Simulation summary

Rb2BaThO4 (P2/m) / r2SCAN meta-GGA / m<sub>e</sub>* 0.60 m_0
Re<sub>2</sub>Y<sub>3</sub>O<sub>10</sub> (#12) / r2SCAN meta-GGA / m<sub>e</sub>* 5.60 m_0
C<sub>2</sub>H<sub>7</sub>N (#14) / r2SCAN+rVV10 / m<sub>e</sub>* 2.30 m_0
Li2EuSiS4 (I-42m) / r2SCAN meta-GGA / m<sub>e</sub>* 0.44 m_0
CuNa<sub>3</sub>F<sub>7</sub> (#8) / r2SCAN meta-GGA / m<sub>e</sub>* 13.00 m_0
C<sub>9</sub>H<sub>6</sub>BrNO (#14) / r2SCAN+rVV10 / m<sub>e</sub>* 5.00 m_0
MoO<sub>2</sub>H (#11) / r2SCAN+U+rVV10 / m<sub>e</sub>* 1.50 m_0
RbK2Al3F12 (R-3m) / r2SCAN meta-GGA / m<sub>e</sub>* 0.58 m_0
BiBa<sub>4</sub>Te<sub>2</sub>Br (#139) / r2SCAN+rVV10 / m<sub>e</sub>* 0.37 m_0
AlK<sub>2</sub>HF<sub>4</sub> (#123) / r2SCAN meta-GGA / m<sub>e</sub>* 1.80 m_0
RaCu2S2 (I4/mmm) / r2SCAN meta-GGA / m<sub>e</sub>* 0.38 m_0
Sr<sub>3</sub>OS<sub>2</sub> (#164) / r2SCAN meta-GGA / m<sub>e</sub>* 0.46 m_0
Ba(BrO3)2 (C2/c) / r2SCAN meta-GGA / m<sub>e</sub>* 1.60 m_0
double perovskite InBa<sub>2</sub>SbO<sub>6</sub> / r2SCAN meta-GGA / m<sub>e</sub>* 0.22 m_0
Ag<sub>3</sub>TlS<sub>2</sub> (#60) / r2SCAN meta-GGA / m<sub>e</sub>* 0.34 m_0
Cs2MnSnCl6 (Fm-3m) / r2SCAN+U+rVV10 / m<sub>e</sub>* 0.56 m_0
MoBi<sub>2</sub>O<sub>6</sub> (#64) / r2SCAN meta-GGA / m<sub>e</sub>* 0.38 m_0
YPmNa<sub>2</sub>Te<sub>4</sub> (#10) / r2SCAN+rVV10 / m<sub>e</sub>* 0.48 m_0
CsAgZrSe2S (P21/m) / r2SCAN+rVV10 / m<sub>e</sub>* 0.89 m_0
SiC (#136) / r2SCAN meta-GGA / m<sub>e</sub>* 0.37 m_0; vs expt.: SiC (α, P63mc): electron mass 0.6 m_e (averaged effective mass)
YBaBO<sub>4</sub> (#11) / r2SCAN meta-GGA / m<sub>e</sub>* 1.10 m_0
C2H2AgN3 (P-1) / r2SCAN+rVV10 / m<sub>e</sub>* 0.76 m_0
NpIn<sub>3</sub>Cl<sub>7</sub> (#8) / r2SCAN+rVV10 / m<sub>e</sub>* 29.00 m_0
PuPa<sub>3</sub>Cs<sub>4</sub>S<sub>12</sub> (#229) / r2SCAN+rVV10 / m<sub>e</sub>* 4.40 m_0
ThLi<sub>4</sub>Se<sub>4</sub> (#12) / r2SCAN meta-GGA / m<sub>e</sub>* 1.30 m_0
Ca2CeHfAs4 (P2/m) / r2SCAN meta-GGA / m<sub>e</sub>* 0.61 m_0
CuRb<sub>2</sub>Br<sub>3</sub> (#62) / r2SCAN+rVV10 / m<sub>e</sub>* 0.36 m_0
Ca7CrN6 (Pbcn) / r2SCAN meta-GGA / m<sub>e</sub>* 3.20 m_0
GdKGe<sub>2</sub>O<sub>6</sub> (#15) / r2SCAN meta-GGA / m<sub>e</sub>* 0.49 m_0
TaLaON<sub>2</sub> (#69) / r2SCAN meta-GGA / m<sub>e</sub>* 0.39 m_0
WK<sub>6</sub>P<sub>4</sub> (#186) / r2SCAN+rVV10 / m<sub>e</sub>* 2.60 m_0
PuU<sub>2</sub>Na<sub>3</sub>N<sub>6</sub> (#12) / r2SCAN meta-GGA / m<sub>e</sub>* 19.00 m_0